With r2SCAN, we obtain for Au2SnSrZn (space group I-4m2, no. 119) a density of states within about 0.4 eV of the Fermi energy of 0.426 states/eV per atom.

Calculations on a nanosheet of MoReSe4 (space group Cm, no. 8) (2 monolayers) with r2SCAN+D3(BJ) yield a cleaving energy of 0.48 J m-2.